Formula; Space group; Method; Result
Zn3Ga3Sb2AsS3; Cm, No. 8; DFT-r2SCAN; "average distance between As and its 4 nearest neighbours 2.420 angstrom; average distance between Sb and its 4 nearest neighbours 2.573 angstrom"
Ga2Al2PSb2As; C2, No. 5; DFT-r2SCAN; "average distance between As and its 4 nearest neighbours 2.471 angstrom; average distance between Sb and its 4 nearest neighbours 2.647 angstrom"
In2Ga2PSbAsN; Pm; DFT-r2SCAN; "average distance between As and its 4 nearest neighbours 2.528 angstrom; average distance between N and its 4 nearest neighbours 2.156 angstrom"
Cd2GeSiAsP3; P1; DFT-r2SCAN; average distance between As and its 4 nearest neighbours 2.514 angstrom
In2Ga2PSbAs2; Pm, No. 6; DFT-r2SCAN; average distance between As and its 4 nearest neighbours 2.567 angstrom